First-principles data

When the etch step (*N)2(*NH)Si(SH) + HF(g) → (*N)2SiF(SH) + *NH2 (HF breaking the Si-N back bond (to *NH)) on (0001)-oriented β-Si$_3$N$_4$ covered by NH$_2$ and NH species at respective areal densities of 6.0 and 6.0 per nm² (1.50 nm² supercell) is calculated with HSE06-D3(BJ)//r2SCAN+rVV10 (remark: the path runs on past a lower adduct), the theoretical electronic band gap of the product-adsorbed thin slab, with surface states included is 4.48 eV.